DFT results

Formula & Symmetry & Theory & Remark & ΔE_mix vs. Cm MgZnCd2Te4 and Cm MgZnCd2Se4 [meV per atom] \\
\hline
MgZnCd2Te2Se2 & Cm, no. 8 & HSE06 & doubtful: it includes the strain energy of another functional's geometry & 28.38 \\